Computed values

glassy InGaZnO4, O atom (bonded to 4 Zn at 1.92 to 2.07 Å), pristine structure from quench run 3 | r²SCAN with semicore states (remark: such values missed their lab check; a learned potential made the glass) | quadrupole coupling C_Q of ¹⁷O: -1.96 MHz